InGaZnO₄ quenched into the amorphous state at 3 K ps⁻¹, O atom (bonded to 3 In and 1 Zn at 2.07 to 2.25 Å), sample 3, generated by quenching, no defect introduced by r²SCAN with semicore states (remark: such values missed their lab check; a learned potential made the glass) → ¹⁷O QCC (C_Q) -1.73 MHz
O-site N dopant in amorphous InGaZnO (In/Ga/Zn = 1/3/2), O position, pre-defect bond distances (Å): 1.84 (Ga), 1.98 (Zn), 2.01 (Ga), 2.16 (Zn) by hybrid DFT (HSE06) (remark: a learned potential made the glass; not checked against measurements, and a related check on crystals missed; one site in one model) → energy of reaction of ½N₂ with the oxygen vacancy of charge 0 to give a filled site of charge -1 (Fermi level at the bottom of the conduction band, negative if energetically favourable) -0.52 eV, energy of reaction of ½N₂ with the oxygen vacancy of charge +2 to give a filled site of charge -1 (Fermi level at the bottom of the conduction band, negative if energetically favourable) -0.63 eV
Ga-Y co-doped wurtzite AlN with 8.33% Ga and 8.33% Y on the cation sites, cell and ions relaxed to zero stress, one Al₄₀Ga₄Y₄N₄₈ SQS cell, single ferroelectric domain by DFT-PBEsol (remark: not checked against measurements) → e33 1.63 C/m2, e31 -0.63 C/m2, e15 -0.39 C/m2, e31,f -1.22 C/m2
amorphous In-Ga-Zn oxide (In:Ga:Zn = 1:1:4), O atom (bonded to 1 In and 2 Zn; 2.63 Å from the defect) at an O vacancy (charge +2; the missing O was bonded to 1 In and 3 Zn; nearest metals In at 2.0 Å, Zn at 2.4 Å, Zn at 2.4 Å, Zn at 2.5 Å and Zn at 3.1 Å) by DFT (r2SCAN) (remark: such values missed their lab check; a learned potential made the glass) → ¹⁷O QCC (C_Q) 4.95 MHz, quadrupolar asymmetry parameter η_Q 0.70
the gas-phase reaction CF3CHCHC(CF3)O → CF2CHCHC(CF3)O + F by rev-vdW-DF2//PBE0-D3(BJ) (remark: not checked against measurements) → reaction enthalpy Δ_rH at T = 298 K 432.8 kJ/mol
bare RuAl(110), C atom (in C14H17Ru; bonded to H, 2 C and Ru, and to Ru of the surface) of reacted Ru(EtCp)2 (split into C14H17Ru (on Al and Ru) and H (on Ru)), coverage 1.00 per nm² by r²SCAN ΔSCF on r²SCAN+rVV10 geometries (remark: not checked against measurements; other products may be lower) → C 1s binding energy shift relative to C bonded to H, 2 C and Ru in gas-phase Ru(EtCp)2 (1.43, 1.43 and 2.18 Å from its heavy neighbors), with the adsorbate-free surface's work function added -0.61 eV, initial-state part of the C 1s shift (relative to C bonded to H, 2 C and Ru in gaseous Ru(EtCp)2, 1.43, 1.43 and 2.18 Å from its heavy neighbours, after adding the adsorbate-free surface's work function) 1.91 eV, final-state (screening) part of the C 1s shift (relative to C bonded to H, 2 C and Ru in gaseous Ru(EtCp)2, 1.43, 1.43 and 2.18 Å from its heavy neighbours, after adding the adsorbate-free surface's work function) -2.52 eV
O2 Zr1 (space group P4₂/nmc), zirconium-site boron (BZr), growth conditions Δμ_B = 0 eV and Δμ_Zr = 0 eV, measured from the elemental solids or gases by r²SCAN with HSE06 band edges (remark: not checked against measurements) → charge-state +3 formation energy (E_F at the VB maximum) 2.40 eV, charge-state +2 formation energy (E_F at the VB maximum) 4.06 eV, charge-state +1 formation energy (E_F at the VB maximum) 5.83 eV, charge-state -1 formation energy (E_F at the VB maximum) 8.88 eV, defect formation energy with E_F halfway between the VBM and CBM 6.02 eV
NF₃ on the (001) face of fluorinated monoclinic HfO₂ with 7.6 bridging F/nm², molecular adsorption, coverage 0.95 nm⁻² by rev-vdW-DF2//r²SCAN+rVV10 (remark: not checked against measurements; one of several forms of this termination; the surface is metastable, as it has a lower form; at best metastable, as a reacted form is lower in r2SCAN+rVV10) → adsorption energy (negative if bound) -0.35 eV
chlorine-assisted abstraction N₂H₄* + Cl* → NH₂NH* + HCl* on Mo(110) precovered with 5.3 Cl per nm², simulation cell of 1.12 nm² in the surface plane by harmonic transition-state theory on optB88-vdW//rev-vdW-DF2 (remark: the same calculation in rev-vdW-DF2 missed its lab check on clean surfaces' barriers; an adsorbed state may be short-lived; the layer rearranges into a higher form than its reference, and a lower one may exist) → 300 °C reverse rate constant per site at unit coverages, log10(k/s⁻¹) 9.7
the reaction SiCl3I* → SiCl2I* + Cl* on Si-terminated Mo3Si(110) by harmonic transition-state theory on rev-vdW-DF2 (remark: this method missed its lab check on barriers; an adsorbed state has a lower form, perhaps behind a barrier; DFT didn't follow the whole path) → log₁₀ of the forward rate constant k_f (s⁻¹) at 200 °C 11.5, log₁₀ of the forward rate constant k_f (s⁻¹) at 300 °C 11.7, log₁₀ of the forward rate constant k_f (s⁻¹) at 400 °C 11.8
aqueous conversion of [Si(C2HO4)(OH)3(H2O)] (trigonal bipyramidal, singlet, ligand bound by 1 carboxyl O, protonated at carboxyl O) to [Si(C2HO4)(OH)3] (tetrahedral, singlet, ligand bound by 1 carboxyl O, protonated at carboxyl O), balanced by liquid water; ligand, in any protonation state: oxalate by LC-ωPBE-D3(BJ)/SMD//B3LYP-D4 with no outer waters (remark: not checked against measurements) → change in standard Gibbs free energy at 25 °C -22.9 kJ/mol
bare Rh(111), surface Rh atom (bonded to 9 Rh, and to Mo of the adsorbate; 0.1 Å below the adsorbate-free surface's top heavy atom) beside the adsorbed product of the step MoCl5 → MoCl4* + Cl*, coverage 1.01 per nm² by r²SCAN on r²SCAN+rVV10 geometries (remark: the product may have lower forms) → Bader effective charge of rhodium in the ground state -0.09 e, Bader charge on Rh in the core-hole state, including the charge of the hole -0.21 e
amorphous ternary oxide containing indium and zinc in a mole ratio of 1 to 3, In atom (bonded to 6 O; to 5 O without the defect; 2.48 Å from the defect) at interstitial H (charge +1; as a hydroxyl; nearest metals Zn at 2.3 Å, In at 2.5 Å, Zn at 2.7 Å, Zn at 2.7 Å and Zn at 2.8 Å) by DFT (r2SCAN) (remark: such values missed their lab check, which had only other elements; a learned potential made the glass; includes a lasting rearrangement of the glass) → ¹¹⁵In nuclear quadrupole coupling constant (C_Q) -254 MHz, quadrupolar asymmetry parameter η_Q 0.58
dissociative electron attachment to gas-phase Nb(O)H₃ yielding Nb(O)H₂⁻ + H by B2GP-PLYP-D3(BJ)//ωB97X-D3(BJ) (remark: not checked against measurements) → 0 K thermochemical threshold energy 1.50 eV
breakdown of Ti(CH₃)(NH₃)Cl₃ already adsorbed on N/Ti-terminated TiN(100) into Ti(CH₃)Cl₃* and NH₃* by RPBE//rev-vdW-DF2 (remark: this method puts whole depositions too far uphill) → ΔE of reaction with adsorbates at infinite separation 0.07 eV
Ir adatom on the Ir/Si-terminated (010) surface of MnP-type IrSi, bulk-terminated surface by RPBE + transition-state theory with r²SCAN vibrations (remark: the same calculation in r2SCAN missed its lab check on pure metals' adatoms; the perfect crystal would probably distort at 0 K; this ideal face wouldn't be stable in equilibrium; the crystal distorts easily, so it may depend on the cell) → lg D_defect (D in cm²/s, 300 °C, along [100]) -12.6
a free-standing (001) film of 6 cation layers cut from brookite (Pbca) TiO2, indexed on a 9.2 × 5.4 × 5.1 Å cell, with 2 × (O replaced by 2 F) on each face per 50 Å² cell by one-shot HSE06 on r²SCAN+rVV10 orbitals and geometries (remark: not checked against measurements) → surface formation energy (mean of both faces, relative to the crystal and free HF and H2O at 0 K) -0.13 J m⁻², reaction energy relative to the bare film per O replaced by 2 F, consuming HF and releasing H₂O (negative if favorable) -1.675 eV, shift in bulk-based ionization potential from the bare-slab value (averaged over both surfaces) 0.64 eV
L21 LaAg₂In, after r2SCAN structural relaxation by PBEsol + Boltzmann transport with a constant mean free path (remark: not checked against measurements; the lattice has imaginary phonons at 295 K in one or more functionals) → relative resistivity change in a transverse magnetic field (orbital effect, averaged over three axes, B times mean free path of 100 T nm) 1.7 %, relative resistivity change in a transverse magnetic field (orbital effect, averaged over three axes, B times mean free path of 1000 T nm) 65 %, orbital magnetoresistance with field parallel to current (average of three axes, B times mean free path = 100 T nm) 0.54 %, orbital magnetoresistance with field parallel to current (average of three axes, B times mean free path = 1000 T nm) 13 %
amorphous Si₃N₄ with 4.3 NH₂ and 4.3 NH per 100 Å² of surface, reaction N-H* + MoO2Cl2 → N-MoO2Cl* + HCl at a full inhibitor layer of HCOOH (bound by HCOOH + NH2* → CHO2* + NH3; 4.3 per nm²), less one molecule per cell,, surface cell area 1.16 nm², p = 10 Pa by transition-state theory on rev-vdW-DF2//r²SCAN+rVV10 (remark: not checked against measurements; its edge-sharing tetrahedra may be unusually reactive; one patch of a glass that a learned potential made; the slab has a lower form; with estimated vibrations) → log10 of the net rate per site in s⁻¹ at 250 °C, ignoring competing reactions -1.7, log10 of the net rate per site in s⁻¹ at 400 °C, ignoring competing reactions -1.3, log10 of the net rate per site in s⁻¹ at 550 °C, ignoring competing reactions -1.0
gaseous CrO2(OiPr)2 by PBE0-D3(BJ) → shortest Cr-O bond length (center to ligand) 1.553 angstrom, maximum Cr-O distance between the central atom and its ligands 1.726 angstrom, q_IAO of the central Cr 1.50 e, Bader charge of the central Cr atom 2.19 e
amorphous ternary oxide containing indium and zinc in a mole ratio of 1 to 1, In atom (bonded to 5 O at 2.05 to 2.23 Å), sample 4, generated by quenching, no defect introduced by DFT (r2SCAN) (remark: such values missed their lab check, which had only other elements; a learned potential made the glass) → ¹¹⁵In nuclear quadrupole coupling constant (C_Q) 403 MHz, quadrupolar asymmetry parameter η_Q 0.19
amorphous SiO₂ film surface with an areal OH density of 4.1/nm², reaction imidazole → N2C3H3* + H* (by N-H scission, opening one of the surface's Si-O bonds), lateral cell area: 1.45 nm² by ωB97M-V//r²SCAN+rVV10 (remark: not checked against measurements; one patch of a glass that a learned potential made; the slab has a lower form) → ΔE_r for forming the adsorbed products from the non-interacting reactants -0.17 eV
NbN (space group P-6m2), Al on N's site, rich limits set by the pure elements or spontaneous vacancies, ignoring other compounds by optB86b-vdW on r²SCAN geometries (remark: not checked against measurements) → solution energy of Al under Nb-rich conditions, relative to bulk Al 6.05 eV, solution energy of Al under N-rich conditions, relative to bulk Al 8.72 eV
amorphous In-Ga-Zn oxide (In:Ga:Zn = 2:1:1), O atom (bonded to 2 In, 1 Ga and 1 Zn; 2.41 Å from the defect) at an O vacancy (charge +2; the missing O was bonded to 1 In, 1 Ga and 1 Zn; nearest metals Ga at 2.1 Å, Zn at 2.1 Å, In at 2.3 Å, In at 3.7 Å and In at 3.8 Å) by DFT (r2SCAN) (remark: such values missed their lab check; a learned potential made the glass) → ¹⁷O QCC (C_Q) -3.45 MHz, quadrupolar asymmetry parameter η_Q 0.12